Simulation summary

Within r2SCAN+rVV10, the reaction H2(g) + CH3* → H* + CH4(g) (exchange with a surface group; the molecule's H atom bonds to the surface group's C atom, and the rest of the molecule stays on the surface) at a surface In atom on otherwise clean InP(111)A-2×2 (H on an adjacent P, 1.80 nm² surface cell) is found to have a Bader partial charge of the reacting indium atom at the transition state of 1.02 e and a Bader partial charge of the reacting carbon atom at the transition state of -0.38 e.

The ligand transfer O* + COF2 → O-COF* + F*, which hands F to a top In atom (originally bonded to 5 O) on clean In2O3(111), bixbyite (D5_3) structure (in-plane supercell area: 1.78 nm2) was studied in r2SCAN+rVV10 (remark: the saddle covers only a later part of the step), where its atomic charge of the reacting In atom at the transition state from Bader analysis equals 1.99 e, its atomic charge of the reacting O atom at the transition state from Bader analysis equals -1.28 e, its atomic charge of the reacting C atom at the transition state from Bader analysis equals 2.40 e and its atomic charge of the reacting F atom at the transition state from Bader analysis equals -0.68 e.

Within r2SCAN+rVV10, the reaction NH3(g) + C2H5* → NH2* + C2H6(g) (exchange with a surface group; the molecule's H atom bonds to the surface group's C atom, and the rest of the molecule stays on the surface) at a surface In atom on otherwise clean (10-10)-oriented InN surface (H on an adjacent N, 1.61 nm² surface cell) is found to have a Bader partial charge of the reacting indium atom at the transition state of 1.57 e, a Bader partial charge of the reacting carbon atom at the transition state of -0.34 e, a Bader partial charge of the reacting nitrogen atom at the transition state of -1.22 e and a Bader partial charge of the reacting hydrogen atom at the transition state of 0.34 e.